DFT results

formula & symmetry & functional & remark & excess enthalpy over a mechanical mixture of Fm-3m ZrPd2Sn and Fm-3m ZrAg2Sn [meV/atom] \\
\hline
SnPdAgZr & F-43m, no. 216 & mBEEF & doubtful & -31.45 \\
Sn4Pd5Ag3Zr4 & P-43m, no. 215 & HSE06 & doubtful: the cell and its end members may not have kept one structure & -36.41 \\